Calculated properties

crystal; symmetry; case; method; remark; net magnetization [μ_B/atom]
GeNdPt₂Si; I4mm, #107; 1 + 1 superlattice; PBEsol; -; 0.69
KRbEu2O4; P2/m; 1 + 1 superlattice; HSE06; -; 1.50
MoWPt4Co2; C2/m; 2 + 2 superlattice; r²SCAN; -; 0.43
Co₂Ni₃Pt; Amm2, #38; -; TM; -; 1.00
L12 Co₃Ti; Pm-3m, #221; -; r2SCAN+rVV10; doubtful; 0.69
FeMn₃Nb₂Ta₂; Pmm2, #25; 2 + 2 superlattice; r²SCAN; -; 0.13
Co₂FePd₃Pt₂; P4/nmm, #129; 2 + 2 superlattice; PBEsol+SOC; -; 0.97
FeGe₃Pr; I4mm, #107; -; r²SCAN; -; 0.53